rev-vdW-DF2//r2SCAN+rVV10 run on amorphous SiO2 with 4.1 OH per nm², reaction SiMe3(NHSiMe3) → hmds* + H* (by N-H scission, opening one of the surface's Si-O bonds; SiMe3(NHSiMe3) = hexamethyldisilazane), 1.45 nm² cell (remark: r2SCAN+rVV10 missed its lab check on barriers; one patch of a glass that a learned potential made; the adsorbed and transition states count from slightly different forms of the surface; the slab has a lower form) finished: activation barrier (from the adsorbed state) = 1.20 eV
rev-vdW-DF2//r2SCAN+rVV10 run on Si(100)-2×1:H, with a single H on every dimer atom, reaction Si-H* + SiCl4 → Si-SiCl3* + HCl, supercell area of 1.18 nm² (remark: r2SCAN+rVV10 missed its lab check on barriers; other bonds change too) finished: activation barrier (from the adsorbed state) = 1.84 eV, transition-state energy (relative to the separated reactants) = 1.54 eV, largest barrier from a minimum on the path itself = 1.94 eV